Relaxed structures from a DFT study of CCCCC adsorbed on Al/Co-terminated CoAl(110) precovered with 3.3 I per nm²

They can include metastable forms and reference structures, such as a clean host or a free molecule. Learned potentials proposed many of the starting structures, and made any amorphous part.

A slab (Al32C5Co32I3), relaxed in rev-vdW-DF2 with the first 32 atoms held:
72
Lattice="9.8332 0 0 -3.2777 9.2708 0 0 0 22.5" pbc="T T F"
Al 0 0 6
Co 2.458 0 6
Al 4.917 0 6
Co 7.375 0 6
Co -0.819 2.318 6
Al 1.639 2.318 6
Co 4.097 2.318 6
Al 6.555 2.318 6
Al -1.639 4.635 6
Co 0.819 4.635 6
Al 3.278 4.635 6
Co 5.736 4.635 6
Co -2.458 6.953 6
Al 0 6.953 6
Co 2.458 6.953 6
Al 4.917 6.953 6
Co 0.819 1.159 8.007
Al 3.278 1.159 8.007
Co 5.736 1.159 8.007
Al 8.194 1.159 8.007
Al 0 3.477 8.007
Co 2.458 3.477 8.007
Al 4.917 3.477 8.007
Co 7.375 3.477 8.007
Co -0.819 5.794 8.007
Al 1.639 5.794 8.007
Co 4.097 5.794 8.007
Al 6.555 5.794 8.007
Al -1.639 8.112 8.007
Co 0.819 8.112 8.007
Al 3.278 8.112 8.007
Co 5.736 8.112 8.007
Co 7.36 0.01 9.985
Al 9.828 0.004 9.995
Al 1.636 2.3 9.992
Co 4.082 2.327 10.04
Al 6.539 2.329 10.004
Co 8.999 2.328 9.985
Al -1.639 4.641 10.032
Co 0.841 4.613 10.024
Al 3.293 4.625 10.035
Co 5.723 4.647 10.04
Al 0.009 6.947 9.987
Co 2.487 6.941 10.024
Co -2.439 6.963 10.018
Al 4.933 6.962 9.992
Co -0.822 9.249 10.018
Al 1.634 9.269 10.032
Co 0.784 1.198 11.915
Co 5.688 8.132 11.915
Al 8.226 1.137 12.025
Co 5.762 1.234 11.994
Co 7.312 3.426 11.994
Al -0.111 3.507 12.049
Al 1.744 5.721 11.967
Co -0.701 5.875 12.004
Co 0.784 7.974 12.004
Al 3.212 8.206 12.049
Al 3.348 1.034 12.051
Co 2.327 3.215 12.121
Al 4.805 3.555 12.086
Al 6.697 5.769 12.051
Co 4.301 6.005 12.121
Al -1.781 8.212 12.152
C 3.27 4.641 13.022
C -0.605 7.382 13.424
C 0.463 6.626 13.664
C 2.479 5.2 14.002
I 6.401 2.427 14.235
I 1.515 1.878 14.265
C 1.46 5.921 14.288
I 5.29 7.216 14.265

A slab (Al32C5Co32I3), relaxed in rev-vdW-DF2 with the first 32 atoms held:
72
Lattice="9.8332 0 0 -3.2777 9.2708 0 0 0 22.5" pbc="T T F"
Al 0 0 6
Co 2.458 0 6
Al 4.917 0 6
Co 7.375 0 6
Co -0.819 2.318 6
Al 1.639 2.318 6
Co 4.097 2.318 6
Al 6.555 2.318 6
Al -1.639 4.635 6
Co 0.819 4.635 6
Al 3.278 4.635 6
Co 5.736 4.635 6
Co -2.458 6.953 6
Al 0 6.953 6
Co 2.458 6.953 6
Al 4.917 6.953 6
Co 0.819 1.159 8.007
Al 3.278 1.159 8.007
Co 5.736 1.159 8.007
Al 8.194 1.159 8.007
Al 0 3.477 8.007
Co 2.458 3.477 8.007
Al 4.917 3.477 8.007
Co 7.375 3.477 8.007
Co -0.819 5.794 8.007
Al 1.639 5.794 8.007
Co 4.097 5.794 8.007
Al 6.555 5.794 8.007
Al -1.639 8.112 8.007
Co 0.819 8.112 8.007
Al 3.278 8.112 8.007
Co 5.736 8.112 8.007
Al 4.888 6.913 9.943
Al 0.007 0.01 10.009
Co 2.446 0.032 10.009
Co -0.796 2.319 10.033
Al 1.639 2.326 10.026
Co 4.114 2.306 9.986
Al 6.578 2.309 10.002
Al 3.267 4.621 9.984
Co 5.751 4.635 10.009
Co 0.823 4.656 10.02
Co 2.43 6.943 10.023
Al -0.015 6.963 9.996
Co 4.12 9.246 10.027
Al 1.649 9.266 10.027
Al -1.638 4.648 10.056
Co 7.355 6.957 10.052
Co 2.48 3.46 11.932
Co 4.16 5.727 11.895
Co 5.565 7.958 11.902
Al 8.309 1.107 12.039
Co 5.826 1.195 11.989
Co 7.368 3.395 12.005
Al 4.913 3.474 12.004
Co -0.76 5.889 12
Co 0.738 8.096 11.956
Al -1.681 8.222 11.996
Al 3.406 1.146 12.053
Al -0.043 3.592 12.072
Al 3.135 8.125 12.098
Co 0.961 1.385 12.24
Al 6.655 5.705 12.248
Al 1.69 5.781 12.209
C 0.058 0.002 13.122
C 3.084 6.285 13.56
C 4.341 6.564 13.732
C 5.686 6.94 13.723
C 6.149 8.253 13.808
I 6.646 2.214 14.245
I -0.257 7.15 14.221
I 2.012 2.579 14.308

A slab (Al32C5Co32I3), relaxed in rev-vdW-DF2 with the first 32 atoms held:
72
Lattice="9.8332 0 0 -3.2777 9.2708 0 0 0 22.5" pbc="T T F"
Al 0 0 6
Co 2.458 0 6
Al 4.917 0 6
Co 7.375 0 6
Co -0.819 2.318 6
Al 1.639 2.318 6
Co 4.097 2.318 6
Al 6.555 2.318 6
Al -1.639 4.635 6
Co 0.819 4.635 6
Al 3.278 4.635 6
Co 5.736 4.635 6
Co -2.458 6.953 6
Al 0 6.953 6
Co 2.458 6.953 6
Al 4.917 6.953 6
Co 0.819 1.159 8.007
Al 3.278 1.159 8.007
Co 5.736 1.159 8.007
Al 8.194 1.159 8.007
Al 0 3.477 8.007
Co 2.458 3.477 8.007
Al 4.917 3.477 8.007
Co 7.375 3.477 8.007
Co -0.819 5.794 8.007
Al 1.639 5.794 8.007
Co 4.097 5.794 8.007
Al 6.555 5.794 8.007
Al -1.639 8.112 8.007
Co 0.819 8.112 8.007
Al 3.278 8.112 8.007
Co 5.736 8.112 8.007
Al 0.012 0.009 10.006
Co 7.387 0 9.998
Co -0.812 2.321 10.016
Al 1.623 2.3 10.007
Co 4.091 2.326 9.991
Al 6.557 2.328 9.995
Co 0.822 4.625 10.031
Al 3.269 4.645 10.019
Co 5.727 4.643 10.011
Al 8.191 4.63 10.037
Co -2.452 6.942 10.001
Al 0.008 6.942 9.993
Co 2.448 6.951 10.038
Al 4.914 6.954 10.025
Co -0.815 9.27 10.02
Al 1.663 9.263 10.001
Co 5.825 1.168 11.939
Co 5.796 8.126 11.947
Al 3.427 1.108 11.967
Al 8.228 1.157 12.012
Co 2.383 3.384 11.993
Co 7.359 3.424 11.992
Al 4.861 3.5 12.037
Co -0.726 5.837 12.045
Co 4.134 5.768 11.992
Co 0.85 8.05 12.012
Al -1.662 8.078 12
Co 0.89 1.19 12.134
Al -0.061 3.506 12.107
Al 1.691 5.729 12.149
Al 6.588 5.772 12.078
Al 3.3 8.118 12.081
C 2.214 2.202 13.357
C -0.219 6.981 13.362
C 0.021 8.147 13.947
C 2.663 1.244 14.166
I 6.279 2.397 14.195
I 6.168 9.152 14.264
C 3.163 0.089 14.475
I 3.434 6.103 14.467

A slab (Al32C5Co32I3), relaxed in rev-vdW-DF2 with the first 32 atoms held:
72
Lattice="9.8332 0 0 -3.2777 9.2708 0 0 0 22.5" pbc="T T F"
Al 0 0 6
Co 2.458 0 6
Al 4.917 0 6
Co 7.375 0 6
Co -0.819 2.318 6
Al 1.639 2.318 6
Co 4.097 2.318 6
Al 6.555 2.318 6
Al -1.639 4.635 6
Co 0.819 4.635 6
Al 3.278 4.635 6
Co 5.736 4.635 6
Co -2.458 6.953 6
Al 0 6.953 6
Co 2.458 6.953 6
Al 4.917 6.953 6
Co 0.819 1.159 8.007
Al 3.278 1.159 8.007
Co 5.736 1.159 8.007
Al 8.194 1.159 8.007
Al 0 3.477 8.007
Co 2.458 3.477 8.007
Al 4.917 3.477 8.007
Co 7.375 3.477 8.007
Co -0.819 5.794 8.007
Al 1.639 5.794 8.007
Co 4.097 5.794 8.007
Al 6.555 5.794 8.007
Al -1.639 8.112 8.007
Co 0.819 8.112 8.007
Al 3.278 8.112 8.007
Co 5.736 8.112 8.007
Co 2.459 0.015 10.014
Al 4.922 0.008 10.03
Co 7.39 0.002 10.022
Co -0.812 2.316 10.036
Al 1.653 2.329 10.025
Co 4.106 2.316 10.005
Al 6.57 2.319 10.016
Co 0.805 4.636 10.002
Al 3.26 4.637 9.999
Co 5.735 4.628 10.002
Al 8.182 4.607 9.996
Co 7.374 6.943 10.018
Al 0.001 6.961 10.005
Co 2.445 6.962 10.008
Al 4.899 6.959 10.016
Al -3.272 9.26 9.989
Co 0.772 1.111 12.009
Co 5.77 1.21 11.974
Co 2.488 3.518 11.995
Al 4.917 3.474 12.001
Co -0.897 5.681 11.955
Al 1.559 5.815 12.046
Co 4.026 5.764 11.967
Al 6.421 5.821 12
Al -1.546 8.104 12.015
Co 0.851 8.11 11.999
Al 3.265 1.183 12.105
Al 8.215 1.163 12.061
Al 0.082 3.441 12.089
Al 3.288 8.103 12.067
Co 5.745 8.149 12.054
Co 7.43 3.543 12.216
C 0.248 0.017 13.344
C 7.906 4.98 13.34
C 6.603 8.124 13.96
I 3.306 4.673 14.229
I 6.644 2.057 14.271
C 7.467 5.828 14.284
C 6.904 6.961 14.529
I 0.493 8.435 14.502

A slab (Al32Co32I3), relaxed in rev-vdW-DF2 with the first 32 atoms held:
67
Lattice="9.8332 0 0 -3.2777 9.2708 0 0 0 22.5" pbc="T T F"
Al 0 0 6
Co 2.458 0 6
Al 4.917 0 6
Co 7.375 0 6
Co -0.819 2.318 6
Al 1.639 2.318 6
Co 4.097 2.318 6
Al 6.555 2.318 6
Al -1.639 4.635 6
Co 0.819 4.635 6
Al 3.278 4.635 6
Co 5.736 4.635 6
Co -2.458 6.953 6
Al 0 6.953 6
Co 2.458 6.953 6
Al 4.917 6.953 6
Co 0.819 1.159 8.007
Al 3.278 1.159 8.007
Co 5.736 1.159 8.007
Al 8.194 1.159 8.007
Al 0 3.477 8.007
Co 2.458 3.477 8.007
Al 4.917 3.477 8.007
Co 7.375 3.477 8.007
Co -0.819 5.794 8.007
Al 1.639 5.794 8.007
Co 4.097 5.794 8.007
Al 6.555 5.794 8.007
Al -1.639 8.112 8.007
Co 0.819 8.112 8.007
Al 3.278 8.112 8.007
Co 5.736 8.112 8.007
Co 2.45 0.005 9.995
Co -0.818 2.317 10.004
Al 1.639 2.318 10.016
Co 4.095 2.319 10.004
Al 6.555 2.318 10.013
Al -1.638 4.637 10.023
Co 0.828 4.63 9.995
Co 5.735 4.637 10.004
Co 2.467 6.947 9.995
Al 0 6.953 9.987
Al 4.917 6.953 10.016
Co 7.367 6.96 9.995
Al 1.638 9.269 10.023
Co 4.098 9.269 10.004
Al 3.268 4.642 10.05
Al -3.269 9.265 10.051
Co -0.779 5.853 11.923
Co 0.778 8.055 11.923
Al 8.267 1.108 12.05
Co 0.86 1.217 12
Co 5.77 1.209 11.992
Co 2.415 3.422 11.999
Co 7.339 3.427 11.992
Al 4.842 3.529 12.048
Co 4.135 5.853 11.999
Co 5.695 8.054 12
Al 3.346 1.093 12.062
Al -0.071 3.542 12.061
Al 1.66 5.779 12.128
Al 6.64 5.751 12.062
Al -1.661 8.128 12.128
Al 3.192 8.157 12.061
I 1.64 2.32 14.246
I 6.543 2.327 14.222
I 4.915 6.951 14.246
